With SevenNet-0 (machine-learned potential), we obtain for a neutral Ni-on-Si antisite (4-fold site) in CoNiSi4 in R-3m (24-atom cell, from the pure elements) a defect formation energy of -0.25 eV.
Calculations on the (001) surface of NiFe in C2/m (4.3 Å film) with r2SCAN yield a work function Φ of 4.15 eV.
With PBE, we obtain for the (110) face of cubic titanium(IV) carbide (15.3 Å film) an E_surf of 3.60 J/m^2. Experiment gives TiC (Fm-3m) a mean surface energy of 1.19 J/m² (face).
With rev-vdW-DF2, we obtain for the (110) surface of Ag in Fm-3m (10.0 Å film) a work function Φ of 4.46 eV. When it is measured, the work function is 4.5 eV (single crystal, (110) face).